According to DFT-PBEsol, Sn substituting for Ge in WGeSi [I4mm] (1 in 9) has a substitution energy of 1.2 eV. At the PBEsol+D3 level, a Ga_Al center (next to 4 As) in Al2PAs [R3m] (1 out of 16) (remark: doubtful: it includes the strain energy of another functional's geometry) shows a substitution energy of 0.3 eV. At the DFT-PBE level, Rb substituting for Ba in Ba2NaOsO6 [Fm-3m] (1 in 8) (remark: doubtful) shows a substitution energy of 2.8 eV. According to PET-OMat-S (machine-learned potential), a B_C center in Hf4C3N [Pm-3m] (1 out of 12) has a substitution energy of 1.1 eV. According to r2SCAN+rVV10, a Si_P center in B3N2P [P3m1] (1 out of 4) (remark: doubtful: it includes the strain energy of another functional's geometry) has a substitution energy of 1.5 eV. According to DFT-PBEsol, a Ga_Ge center (next to 3 S) in SnGeSSe [Pm] (1 out of 8) (remark: doubtful: it includes the strain energy of another functional's geometry) has a substitution energy of 0.3 eV. According to PET-OMat-S (machine-learned potential), a Sn_Al center (site 4 of 4) in MgZnAl4O8 [P1] (1 out of 8) has a substitution energy of 4.6 eV. At the PBE+D3 level, an O_N center (next to 4 Ga) in Ga3AlN2P2 [Cm] (1 out of 8) (remark: doubtful: it includes the strain energy of another functional's geometry) shows a substitution energy of -1.4 eV. According to DFT-PBE, a Si_Al center in thallium tetrafluoroaluminate [I4/mcm] (1 out of 4) has a substitution energy of 3.5 eV. According to PBEsol+D3, Ga substituting for Al (site 2 of 2) in Al2AsSb [P2] (1 in 12) (remark: doubtful: it includes the strain energy of another functional's geometry) has a substitution energy of 0.1 eV. At the DFT-PBE level, Co substituting for Si (site 6 of 8) in SnSi2 [P3m1] (1 in 32) (remark: doubtful: it includes the strain energy of another functional's geometry) shows a substitution energy of 1.2 eV. According to PET-OMat-S (machine-learned potential), Zn substituting for Cu in Cu [Fm-3m] (1 in 27) has a substitution energy of -0.3 eV. According to rev-vdW-DF2, Bi substituting for Te (site 2 of 2) in W2SSeTe2 [P3m1] (1 in 8) has a substitution energy of 1.3 eV. According to r2SCAN+rVV10, an In_Pt center in C15 CaPt2 [Fd-3m] (1 out of 16) (remark: doubtful: it includes the strain energy of another functional's geometry) has a substitution energy of 0.4 eV. At the DFT-PBEsol level, Al substituting for Sn (12-fold site) in La3Co4Sn13 [Pm-3n] (1 in 26) shows a substitution energy of 0.4 eV. At the DFT-PBEsol level, an O_N center in CrMo3C2N2 [P-3m1] (1 out of 8) (remark: doubtful) shows a substitution energy of -0.9 eV. According to DFT-PBEsol, V substituting for Ti in BaTiO3 [Amm2] (1 in 6) has a substitution energy of 2.4 eV. At the DFT-PBE level, Au substituting for Pb in La2PbS4 [I-42d] (1 in 4) (remark: doubtful) shows a substitution energy of 2.2 eV. According to SevenNet-0 (machine-learned potential), a Ge_In center in InAlO3 [R3c] (1 out of 8) has a substitution energy of 0.6 eV. At the SevenNet-l3i5 (machine-learned potential) level, a Ni_Ir center in A15 Mo3Ir (1 out of 8) shows a substitution energy of 0.5 eV. At the DFT-PBEsol level, a Bi_Pb center in PbZnS2 [P6_3mc] (1 out of 8) (remark: doubtful: it includes the strain energy of another functional's geometry) shows a substitution energy of 1.0 eV. According to SevenNet-0 (machine-learned potential), a P_S center in SnPtSSe3 [P3m1] (1 out of 4) (remark: doubtful: it includes the strain energy of another functional's geometry) has a substitution energy of 1.1 eV. According to DFT (LDA), a Ga_Ge center (site 1 of 2) in HfGe2SiO8 [Pmmm] (1 out of 6) (remark: doubtful: it includes the strain energy of another functional's geometry) has a substitution energy of 1.1 eV. At the DFT-PBE level, an In_Cd center (next to 6 Se) in Cd3SSe2 [P-3m1] (1 out of 12) shows a substitution energy of -0.3 eV.